Relaxed structures from a DFT study of these cases:
- C on O's site with added H near the interface of amorphous Al2O3 on amorphous InGa3Zn2O8
- C on O's site near the interface of amorphous Al2O3 on amorphous InGa3Zn2O8

They can include metastable forms and reference structures, such as a clean host or a free molecule. Learned potentials proposed many of the starting structures, and made any amorphous part.

A periodic cell (Al52CGa30In10O157Zn20, charge +4), relaxed in r2SCAN:
270
Lattice="11 0 0 0 11 0 0 0 25.3497" pbc="T T T"
Ga 8.394 3.77 0.152
O 7.782 9.317 0.262
O 0.347 9.847 0.258
In 2.539 3.812 0.401
Zn 7.309 0.283 0.594
Zn 3.688 0.627 0.72
O 5.65 7.052 0.713
Ga 9.575 9.099 0.818
Ga 5.668 5.146 1.026
Ga 3.636 7.243 0.981
O 8.94 5.342 1.123
O 5.864 3.178 1.238
In 10.957 6.152 1.232
O 3.741 5.307 1.367
O 1.635 7.652 1.386
O 9.044 2.662 1.52
Zn 10.985 2.838 1.589
O 0.444 0.949 1.696
O 3.08 2.268 1.769
Zn 1.493 9.793 1.854
O 3.349 10.131 1.897
O 8.978 10.509 2.059
O 9.747 7.797 2.217
O 6.314 0.434 2.283
O 0.782 4.418 2.318
Zn 8.232 6.349 2.621
Ga 6.007 2.165 2.716
O 4.098 7.725 2.785
Ga 10.274 0.375 3.004
O 5.933 5.385 2.977
Zn 8.773 3.487 3.146
Zn 4.145 4.667 3.342
In 7.324 9.887 3.308
Zn 2.316 7.385 3.445
O 7.252 7.819 3.388
Ga 2.848 1.924 3.535
O 0.326 9.839 3.53
Ga 3.873 9.794 3.623
Ga 5.608 7.097 3.702
O 0.62 6.678 3.84
Ga 10.498 8.151 3.854
O 4.619 2.722 3.959
O 8.916 5.108 4.045
Ga 1.046 4.837 4.078
O 9.925 1.796 4.158
O 7.178 2.561 4.171
O 2.967 0.328 4.355
O 5.525 9.732 4.41
O 1.701 2.899 4.606
O 2.866 5.34 4.649
O 2.783 8.709 4.858
O 8.572 10.601 4.895
Zn 1.558 10.218 5.06
Ga 8.287 1.401 5.223
O 5.108 7.183 5.528
Ga 5.617 2.497 5.564
O 10.027 8.063 5.591
Zn 10.957 2.579 5.687
O 0.321 4.655 5.804
In 8.615 4.686 5.976
Zn 3.204 6.944 6.042
Ga 5.421 8.914 6.092
O 6.721 1.217 6.351
In 2.421 3.912 6.431
O 6.426 4.275 6.391
O 9.053 2.636 6.503
Zn 10.859 6.471 6.489
In 8.981 9.486 6.646
O 0.525 10.477 6.633
O 4.164 2.665 6.738
O 6.994 9.105 7.089
O 4.683 10.321 7.101
O 1.484 7.335 7.172
O 1.049 2.518 7.438
O 9.246 5.925 7.409
O 3.21 5.451 7.617
Zn 1.575 0.665 7.693
C 6.266 4.467 7.667
Ga 0.775 8.945 7.668
Ga 6.447 10.782 7.815
O 8.54 0.072 8.179
Ga 4.423 1.927 8.406
In 8.122 2.18 8.408
O 7.243 4.23 8.437
O 10.075 8.861 8.396
O 4.293 7.993 8.483
Ga 4.615 4.932 8.685
Ga 3.873 9.794 8.738
O 3.182 0.67 8.823
O 6.136 1.421 8.838
Zn 2.593 7.047 8.869
O 1.97 9.473 8.92
Ga 0.323 2.8 9.169
Zn 9.101 5.311 9.206
O 9.589 3.363 9.438
O 0.162 0.908 9.581
O 4.206 3.326 9.562
O 5.77 9.977 9.62
In 5.967 7.862 9.817
Ga 9.53 10.972 9.834
O 1.526 3.996 9.861
O 7.905 7.1 9.91
Ga 9.545 7.967 9.92
O 4.972 5.976 10.122
O 10.427 6.405 10.171
Zn 1.849 0.027 10.305
O 8.247 1.179 10.537
Zn 6.332 0.533 10.713
O 2.324 6.923 10.804
Ga 2.934 3.277 10.884
O 9.742 9.513 10.984
O 3.088 9.815 11.228
In 0.796 5.412 11.316
O 2.313 1.649 11.447
In 9.17 2.663 11.749
Ga 4.113 6.345 11.742
Zn 7.753 6.358 11.845
O 5.913 7.375 12.007
Ga 2.219 8.433 12.036
O 5.205 1.222 12.082
O 10.971 3.589 12.097
O 8.171 4.537 12.106
O 3.348 4.612 12.102
Zn 3.666 0.186 12.52
O 10.245 1.026 12.789
Ga 1.026 1.452 12.828
O 8.393 7.936 12.9
Ga 9.816 9.14 12.882
O 0.592 8.34 12.978
O 3.449 7.497 13.076
O 0.674 5.671 13.36
Ga 6.145 1.958 13.458
Ga 6.633 8.406 13.473
O 1.956 10.946 13.458
O 7.999 2.161 13.585
O 5.977 3.78 13.639
O 6.51 10.199 13.72
Zn 4.079 4.127 13.804
Al 7.83 4.143 13.823
Al 0.181 4.068 13.916
O 1.392 2.744 14.008
Al 0.716 7.103 14.329
O 9.713 10.043 14.462
Ga 9.429 0.954 14.601
O 9.52 4.016 14.573
O 7.507 5.682 14.721
Al 3.755 7.531 14.911
O 4.205 5.727 15.014
O 5.775 7.65 14.995
O 5.508 1.434 15.143
O 3.413 9.341 15.103
Al 2.037 10.475 15.152
O 2.093 6.855 15.336
O 10.319 7.317 15.327
Al 6.466 10.914 15.317
O 3.302 3.451 15.528
Al 5.896 5.814 15.591
Al 8.755 6.54 15.747
O 10.563 1.918 15.846
Al 1.519 2.513 15.811
O 0.842 4.301 15.793
O 8.067 0.412 15.9
Al 2.536 5.158 15.859
O 2.343 0.959 16.026
Al 9.977 9.023 15.995
O 0.719 9.659 16.038
O 8.286 8.274 16.079
Al 4.804 2.746 16.212
Al 9.832 3.568 16.375
O 5.866 4.161 16.458
O 5.778 9.828 16.488
Al 6.634 8.256 16.728
Al 4.117 9.401 16.751
O 9.031 5.192 16.901
O 8.149 2.878 16.955
O 4.118 7.668 16.973
O 6.755 6.419 17.125
Al 7.377 4.427 17.361
Al 8.045 1.222 17.49
O 2.655 5.309 17.599
O 4.381 1.976 17.692
O 2.966 10.219 17.671
O 1.626 2.586 17.752
Al 1.215 9.637 17.779
Al 2.763 1.044 17.931
Al 2.957 6.985 18.137
O 10.278 9.135 18.091
O 10.404 3.481 18.179
O 1.498 7.97 18.239
O 6.614 0.625 18.329
Al 1.308 4.342 18.371
O 9.45 0.824 18.491
O 6.935 8.565 18.454
O 0.992 0.234 18.583
Al 0.009 1.82 18.55
O 0.23 5.73 18.6
Al 9.564 5.067 18.946
Al 7.353 6.864 18.916
Al 10.857 7.441 18.954
O 7.601 4.808 19.07
O 9.1 6.878 19.055
Al 5.224 1.573 19.228
Al 6.486 10.089 19.388
Al 9.555 10.252 19.352
O 3.49 0.949 19.694
O 4.843 9.366 19.671
O 3.587 6.802 19.756
O 6.063 2.936 20.123
O 2.032 4.233 20.061
O 6.09 6.471 20.104
O 8.064 10.051 20.242
O 0.582 1.908 20.261
Al 1.097 0.16 20.484
Al 6.26 4.722 20.512
O 5.835 0.482 20.64
Al 5.021 7.843 20.645
O 2.207 9.743 20.595
O 9.887 4.693 20.669
O 0.275 7.498 20.682
Al 3.88 10.475 20.68
Al 3.07 5.5 20.808
O 10.549 10.329 20.78
Al 1.456 3.023 21.239
O 4.492 4.619 21.411
Al 6.672 1.851 21.46
Al 0.165 5.807 21.518
Al 1.833 8.136 21.51
O 6.328 8.587 21.699
O 1.917 6.25 21.905
O 3.686 8.178 21.884
Al 7.731 9.534 21.906
O 8.359 2.304 21.958
O 7.306 4.849 22.024
Al 8.983 4.156 22.117
O 1.128 0.391 22.303
O 2.813 2.433 22.271
O 0.573 3.993 22.372
O 4.04 10.906 22.499
Al 10.754 10.142 22.584
Al 4.243 3.393 22.665
O 9.229 9.016 22.739
O 9.943 5.976 22.804
O 7.243 0.031 22.913
O 5.725 2.441 22.852
O 0.958 8.806 23.046
Al 2.616 0.806 23.05
Al 8.561 1.312 23.444
Al 6.685 5.721 23.436
O 5.12 6.372 23.481
Al 9.375 7.421 23.535
Al 4.287 7.868 23.469
Al 5.503 10.737 23.513
O 10.068 0.441 23.897
O 9.388 3.701 23.907
Al 0.139 4.005 24.032
O 7.707 7.054 24.049
O 5.408 9.098 24.211
O 4.143 3.456 24.451
O 2.251 0.536 24.732
Al 5.811 2.592 24.741
O 2.976 7.895 24.69
O 7.61 1.927 24.832
O 6.72 4.513 24.811
Al 1.177 8.344 24.771
O 5.296 0.802 24.952
O 0.659 2.6 25.033
O 1.025 5.163 25.029
O 10.404 7.66 24.992
Al 6.639 8.108 25.017
Al 0.505 0.731 25.159

A periodic cell (Al52CGa30In10O157Zn20, charge +2), relaxed in r2SCAN:
270
Lattice="11 0 0 0 11 0 0 0 25.3497" pbc="T T T"
Ga 8.413 3.809 0.157
O 7.838 9.363 0.268
O 0.359 9.888 0.292
In 2.558 3.848 0.371
Zn 7.334 0.289 0.597
Zn 3.671 0.648 0.709
O 5.613 7.134 0.719
Ga 9.616 9.112 0.886
Ga 5.673 5.216 0.951
O 8.987 5.398 1.051
Ga 3.509 7.294 1.057
O 5.854 3.193 1.212
In 10.996 6.177 1.168
O 1.573 7.683 1.238
O 3.752 5.339 1.335
O 9.083 2.728 1.518
Zn 0.023 2.88 1.627
O 0.459 1.001 1.742
O 3.083 2.305 1.714
O 3.389 10.068 1.779
Zn 1.531 9.668 1.891
O 9.066 10.502 2.143
O 6.343 0.44 2.264
O 0.797 4.504 2.315
O 9.903 7.779 2.267
Zn 8.342 6.373 2.608
Ga 6.078 2.182 2.695
O 6.026 5.438 2.851
O 4.003 7.726 2.852
Ga 10.364 0.38 3.094
O 7.314 7.918 3.095
Zn 8.849 3.538 3.173
Zn 4.286 4.62 3.243
In 7.372 9.958 3.377
Ga 2.867 1.998 3.491
Ga 5.697 7.205 3.457
Ga 3.948 9.854 3.506
O 0.466 9.849 3.591
O 4.663 2.704 3.911
Ga 10.699 8.134 3.889
O 7.288 2.605 4.048
O 0.937 6.774 4.006
Ga 1.187 4.872 4.065
O 8.979 5.185 4.067
O 2.973 0.353 4.184
O 9.968 1.829 4.221
Zn 2.773 7.214 4.371
O 5.548 9.704 4.365
O 1.722 2.955 4.545
O 3.105 5.249 4.659
O 8.597 10.678 4.944
O 3.126 8.927 5.104
Zn 1.707 10.289 5.139
Ga 8.263 1.488 5.226
O 5.382 7.181 5.306
Ga 5.541 2.626 5.613
O 10 8.081 5.558
Zn 10.79 2.793 5.739
O 0.448 4.689 5.793
In 8.066 4.846 5.858
Ga 4.908 8.893 6.028
O 6.078 4.355 6.052
O 6.658 1.273 6.25
Zn 4.657 5.713 6.187
Zn 10.773 6.425 6.41
O 8.858 2.846 6.488
In 2.349 3.861 6.481
In 8.939 9.477 6.643
O 0.571 10.381 6.648
O 4.035 2.589 6.75
O 4.619 10.539 6.977
O 6.91 9.079 7.059
O 9.084 5.948 7.226
O 0.942 2.486 7.411
O 1.202 7.167 7.468
O 3.374 5.309 7.6
Ga 6.382 10.845 7.623
Zn 1.531 0.644 7.689
Ga 0.754 8.871 7.746
O 4.311 8.067 7.808
O 8.498 0.148 8.066
Ga 4.366 1.946 8.432
In 8.027 2.248 8.407
O 10.025 9.027 8.511
C 6.377 5.345 8.558
Ga 3.907 9.828 8.59
In 6.232 7.724 8.737
O 3.11 0.708 8.841
O 6.099 1.446 8.79
O 7.327 4.568 8.813
Zn 2.677 7.088 8.811
O 2.088 9.418 8.868
Ga 4.536 4.905 8.995
Zn 9.264 5.22 8.951
Ga 0.325 2.721 9.186
O 9.599 3.3 9.388
O 5.654 9.911 9.419
O 0.176 0.842 9.556
O 4.191 3.26 9.724
Ga 9.52 10.9 9.721
O 1.489 3.98 9.849
O 4.381 6.443 10.025
Ga 9.486 8.027 10.005
O 7.733 7.614 10.131
O 10.02 6.308 10.312
Zn 1.859 10.975 10.3
O 8.232 1.105 10.491
Zn 6.291 0.368 10.598
O 1.802 7.075 10.656
Ga 2.836 3.293 10.974
O 9.841 9.56 11.048
In 0.648 5.45 11.26
O 2.995 9.787 11.287
O 2.273 1.637 11.478
In 9.13 2.606 11.728
Zn 7.824 6.332 11.703
Ga 4.34 6.381 11.868
Ga 2.112 8.349 11.962
O 5.251 1.063 12.063
O 10.925 3.589 12.063
O 8.133 4.469 12.101
O 3.407 4.66 12.091
O 6.026 6.889 12.378
Zn 3.663 0.104 12.532
O 10.23 1.03 12.83
Ga 1.016 1.406 12.856
Ga 9.816 9.136 12.911
O 3.413 7.498 13.024
O 8.476 7.847 12.972
O 0.578 8.361 13.074
O 0.621 5.662 13.346
Ga 6.137 1.881 13.425
Ga 6.709 8.23 13.533
O 1.962 10.955 13.511
O 7.983 2.11 13.598
O 5.951 3.695 13.659
Zn 4.072 4.114 13.793
Al 7.794 4.115 13.814
O 6.526 10.034 13.759
Al 0.139 4.055 13.873
O 1.353 2.745 14.004
Al 0.691 7.079 14.337
O 9.695 10.033 14.503
Ga 9.405 0.939 14.615
O 9.498 3.995 14.579
O 7.487 5.62 14.784
Al 3.735 7.512 14.871
O 4.188 5.705 15.011
O 5.485 1.358 15.118
O 5.761 7.611 15.088
O 3.408 9.31 15.122
Al 2.03 10.446 15.177
O 2.087 6.828 15.323
Al 6.455 10.837 15.306
O 10.328 7.282 15.39
O 3.289 3.423 15.52
Al 5.868 5.788 15.623
Al 8.758 6.502 15.749
Al 1.497 2.502 15.805
O 0.827 4.286 15.813
O 8.035 0.393 15.91
O 10.55 1.902 15.873
Al 2.525 5.136 15.857
O 2.32 0.946 16.042
Al 9.965 8.994 16.009
O 8.27 8.227 16.101
O 0.709 9.637 16.062
Al 4.799 2.697 16.182
Al 9.826 3.558 16.377
O 5.838 4.124 16.476
O 5.768 9.805 16.531
Al 6.61 8.214 16.749
Al 4.109 9.363 16.769
O 9.03 5.177 16.93
O 8.139 2.868 16.964
O 4.102 7.641 17.016
O 6.731 6.369 17.177
Al 7.359 4.419 17.366
Al 8.027 1.209 17.488
O 2.642 5.292 17.601
O 4.379 1.945 17.677
O 2.954 10.202 17.671
O 1.62 2.572 17.759
Al 1.206 9.619 17.791
Al 2.755 1.031 17.921
O 10.264 9.119 18.111
O 10.401 3.472 18.19
Al 2.936 6.963 18.152
O 6.609 0.613 18.348
O 1.483 7.955 18.259
Al 1.29 4.328 18.366
O 9.441 0.818 18.485
Al 0.004 1.808 18.538
O 6.929 8.536 18.475
O 0.98 0.217 18.588
O 0.221 5.722 18.614
Al 9.556 5.053 18.949
Al 7.342 6.837 18.935
Al 10.841 7.43 18.972
O 7.596 4.776 19.087
O 9.088 6.86 19.082
Al 5.215 1.555 19.223
Al 6.473 10.062 19.39
Al 9.553 10.255 19.356
O 3.475 0.941 19.69
O 4.822 9.349 19.662
O 3.569 6.792 19.772
O 6.056 2.904 20.136
O 2.025 4.226 20.06
O 6.07 6.444 20.112
O 8.059 10.071 20.237
O 0.574 1.903 20.252
Al 1.095 0.155 20.481
Al 6.253 4.696 20.516
O 5.802 0.453 20.642
Al 5.01 7.829 20.644
O 2.206 9.738 20.603
O 9.882 4.694 20.678
O 0.269 7.497 20.698
Al 3.883 10.471 20.683
Al 3.057 5.489 20.819
O 10.545 10.332 20.784
Al 1.448 3.016 21.233
O 4.486 4.602 21.399
Al 6.673 1.805 21.471
Al 0.152 5.812 21.536
Al 1.835 8.137 21.53
O 6.345 8.581 21.652
O 8.358 2.306 21.944
O 1.91 6.245 21.917
O 3.696 8.178 21.899
Al 7.726 9.549 21.899
O 7.302 4.851 22.024
Al 8.97 4.147 22.111
O 1.123 0.403 22.291
O 2.811 2.435 22.266
O 0.566 3.986 22.366
O 4.03 10.912 22.503
Al 10.75 10.16 22.595
Al 4.252 3.382 22.654
O 9.22 9.038 22.729
O 9.925 5.995 22.817
O 7.235 0.07 22.879
O 5.729 2.426 22.851
Al 2.604 0.811 23.049
O 0.956 8.824 23.053
Al 6.695 5.756 23.423
Al 8.58 1.349 23.452
O 5.117 6.364 23.462
Al 9.364 7.451 23.544
Al 4.311 7.878 23.491
Al 5.499 10.769 23.512
O 10.074 0.46 23.9
O 9.386 3.676 23.889
Al 0.138 3.979 24.028
O 7.691 7.098 24.054
O 5.46 9.123 24.177
O 4.159 3.476 24.429
O 2.239 0.556 24.725
O 3.005 7.943 24.682
O 7.615 1.937 24.839
Al 5.812 2.598 24.753
O 6.743 4.549 24.797
Al 1.192 8.373 24.788
O 5.289 0.817 24.949
O 0.656 2.606 25.049
O 1.042 5.16 24.976
O 10.382 7.715 24.986
Al 6.661 8.164 25.062
Al 0.51 0.741 25.216

A periodic cell (Al52CGa30In10O157Zn20, charge +3, net moment 1 μB), relaxed in r2SCAN:
270
Lattice="11 0 0 0 11 0 0 0 25.3497" pbc="T T T"
Ga 8.415 3.801 0.157
O 7.807 9.36 0.313
O 0.373 9.889 0.289
In 2.561 3.847 0.373
Zn 7.25 0.292 0.569
Zn 3.677 0.664 0.709
O 5.627 7.113 0.744
Ga 9.615 9.115 0.868
Ga 5.672 5.195 0.982
Ga 3.534 7.283 1.041
O 8.988 5.381 1.079
O 5.868 3.198 1.229
In 10.998 6.183 1.187
O 1.591 7.681 1.247
O 3.746 5.336 1.365
O 9.075 2.709 1.522
Zn 0.015 2.889 1.608
O 0.496 1.015 1.722
O 3.114 2.32 1.734
O 3.406 10.091 1.798
Zn 1.553 9.653 1.875
O 9.097 10.479 2.152
O 6.371 0.486 2.303
O 0.788 4.497 2.338
O 9.879 7.786 2.263
Zn 8.341 6.364 2.622
Ga 6.076 2.225 2.733
O 4.031 7.731 2.844
O 6.002 5.411 2.901
Ga 10.405 0.373 3.048
Zn 8.839 3.509 3.17
O 7.317 7.885 3.189
Zn 4.224 4.691 3.307
In 7.397 9.94 3.331
Ga 2.876 2.019 3.503
Ga 5.694 7.166 3.508
Ga 3.984 9.893 3.512
O 0.493 9.847 3.59
Ga 10.654 8.164 3.888
O 4.662 2.777 3.964
O 0.88 6.79 3.959
Ga 1.124 4.902 4.088
O 8.985 5.145 4.068
O 3.033 0.389 4.22
O 9.952 1.78 4.182
O 7.246 2.643 4.157
Zn 2.679 7.301 4.214
O 5.586 9.751 4.375
O 1.714 2.95 4.572
O 3.027 5.318 4.721
O 8.534 10.621 4.986
O 3.163 8.931 5.093
Zn 1.745 10.304 5.122
Ga 8.284 1.437 5.232
O 5.37 7.175 5.36
Ga 5.562 2.612 5.636
O 9.998 8.066 5.572
Zn 10.867 2.697 5.691
O 0.393 4.679 5.801
In 8.328 4.736 5.937
Ga 4.999 8.944 6.01
O 6.671 1.273 6.3
O 6.253 4.325 6.389
Zn 4.104 6.322 6.395
O 8.982 2.715 6.483
In 2.347 3.866 6.479
Zn 10.771 6.422 6.491
In 8.838 9.374 6.649
O 0.595 10.432 6.613
O 4.064 2.624 6.773
O 4.603 10.505 7.025
O 6.816 9.041 7.153
O 9.101 5.969 7.325
O 1.289 7.238 7.316
O 0.949 2.518 7.437
Ga 6.375 10.857 7.624
Zn 1.487 0.681 7.706
O 3.219 5.316 7.733
Ga 0.734 8.908 7.663
C 6.199 4.582 7.762
O 4.259 7.985 7.83
O 8.448 0.073 8.087
In 8.048 2.183 8.415
O 7.284 4.184 8.434
O 10.013 8.968 8.443
Ga 4.358 1.932 8.454
Ga 3.822 9.831 8.613
O 3.079 0.696 8.839
O 6.057 1.337 8.828
Zn 2.538 7.063 8.829
Ga 4.645 4.869 8.874
O 2.025 9.373 8.889
In 6.045 7.844 9.027
Zn 8.967 5.247 9.1
Ga 0.286 2.762 9.199
O 0.134 0.843 9.544
O 9.562 3.306 9.461
O 5.516 9.833 9.568
O 4.238 3.276 9.713
Ga 9.486 10.885 9.731
O 7.793 7.163 9.843
O 1.508 3.96 9.862
Ga 9.478 7.943 9.916
O 4.763 6.321 9.98
O 10.219 6.317 10.173
Zn 1.81 10.995 10.311
O 8.204 1.078 10.499
Zn 6.259 0.382 10.64
O 2.129 6.932 10.737
Ga 2.879 3.284 10.957
O 9.707 9.48 10.979
In 0.697 5.413 11.264
O 2.964 9.803 11.268
O 2.282 1.639 11.472
In 9.132 2.6 11.711
Zn 7.706 6.3 11.753
Ga 4.272 6.392 11.8
Ga 2.145 8.359 11.986
O 5.216 1.089 12.08
O 10.927 3.571 12.073
O 8.137 4.474 12.085
O 3.43 4.661 12.072
O 5.964 7.032 12.278
Zn 3.635 0.121 12.536
O 10.227 1.004 12.789
Ga 1.006 1.417 12.845
O 8.412 7.859 12.883
Ga 9.784 9.108 12.869
O 3.427 7.513 13.042
O 0.551 8.319 12.989
O 0.651 5.646 13.331
Ga 6.135 1.891 13.433
Ga 6.665 8.276 13.52
O 1.935 10.944 13.501
O 7.988 2.111 13.58
O 5.962 3.709 13.643
O 6.523 10.078 13.749
Zn 4.085 4.132 13.79
Al 7.804 4.113 13.807
Al 0.146 4.048 13.88
O 1.367 2.74 13.998
Al 0.691 7.072 14.309
O 9.689 10.014 14.455
Ga 9.406 0.928 14.591
O 9.498 4.002 14.567
O 7.483 5.636 14.75
Al 3.735 7.52 14.888
O 4.19 5.715 15.01
O 5.496 1.378 15.128
O 5.763 7.623 15.072
O 3.404 9.323 15.117
Al 2.026 10.456 15.176
O 2.078 6.835 15.311
O 10.311 7.286 15.334
Al 6.458 10.856 15.312
O 3.292 3.433 15.512
Al 5.873 5.795 15.616
Al 8.75 6.503 15.74
O 10.547 1.901 15.841
Al 1.502 2.504 15.8
O 0.825 4.287 15.794
Al 2.522 5.141 15.848
O 8.052 0.383 15.903
O 2.326 0.952 16.037
Al 9.961 8.996 15.977
O 8.273 8.235 16.084
O 0.695 9.646 16.05
Al 4.797 2.711 16.188
Al 9.823 3.554 16.368
O 5.845 4.134 16.467
O 5.767 9.81 16.522
Al 6.617 8.225 16.74
Al 4.106 9.374 16.765
O 9.027 5.176 16.913
O 8.139 2.865 16.952
O 4.095 7.647 16.994
O 6.74 6.381 17.159
Al 7.364 4.415 17.363
Al 8.036 1.207 17.483
O 2.639 5.296 17.591
O 4.376 1.955 17.681
O 2.946 10.205 17.668
O 1.617 2.577 17.753
Al 1.194 9.622 17.787
Al 2.754 1.034 17.923
Al 2.937 6.967 18.144
O 10.269 9.121 18.114
O 10.396 3.471 18.182
O 1.483 7.957 18.249
O 6.612 0.618 18.338
Al 1.298 4.331 18.368
O 9.444 0.819 18.487
Al 0.004 1.812 18.547
O 6.934 8.544 18.465
O 0.981 0.223 18.588
O 0.224 5.72 18.615
Al 7.347 6.844 18.925
Al 9.558 5.052 18.95
Al 10.844 7.432 18.968
O 7.598 4.78 19.08
O 9.092 6.86 19.071
Al 5.218 1.562 19.223
Al 6.48 10.072 19.384
Al 9.555 10.254 19.358
O 3.48 0.942 19.69
O 4.832 9.355 19.661
O 3.578 6.794 19.76
O 6.056 2.915 20.135
O 2.036 4.227 20.057
O 6.081 6.454 20.109
O 8.06 10.062 20.238
O 0.58 1.907 20.257
Al 1.097 0.158 20.483
Al 6.258 4.706 20.516
O 5.815 0.463 20.64
Al 5.016 7.834 20.641
O 2.208 9.739 20.603
O 9.882 4.696 20.681
O 0.269 7.5 20.695
Al 3.884 10.471 20.68
Al 3.065 5.496 20.813
O 10.546 10.337 20.788
Al 1.457 3.022 21.234
O 4.493 4.616 21.407
Al 6.674 1.82 21.466
Al 0.157 5.814 21.532
Al 1.836 8.138 21.525
O 6.337 8.584 21.674
O 8.361 2.306 21.95
O 1.915 6.249 21.909
O 3.697 8.176 21.892
Al 7.728 9.545 21.901
O 7.306 4.855 22.029
Al 8.971 4.144 22.113
O 1.13 0.402 22.296
O 2.819 2.44 22.267
O 0.577 3.995 22.367
O 4.038 10.911 22.502
Al 10.755 10.159 22.594
Al 4.256 3.391 22.657
O 9.223 9.037 22.737
O 9.944 5.995 22.826
O 7.243 0.06 22.893
O 5.731 2.43 22.853
Al 2.614 0.815 23.044
O 0.958 8.82 23.053
Al 6.7 5.753 23.433
Al 8.581 1.34 23.453
O 5.125 6.371 23.486
Al 9.371 7.449 23.544
Al 4.316 7.882 23.482
Al 5.506 10.76 23.506
O 10.081 0.459 23.904
O 9.392 3.688 23.895
Al 0.142 4.003 24.025
O 7.701 7.094 24.066
O 5.455 9.121 24.194
O 4.166 3.477 24.439
O 2.257 0.57 24.724
Al 5.825 2.61 24.748
O 3.012 7.941 24.681
O 7.619 1.945 24.836
O 6.742 4.543 24.807
Al 1.198 8.369 24.783
O 5.312 0.812 24.958
O 0.666 2.62 25.044
O 1.045 5.171 24.995
O 10.384 7.717 24.994
Al 6.655 8.149 25.066
Al 0.523 0.747 25.199
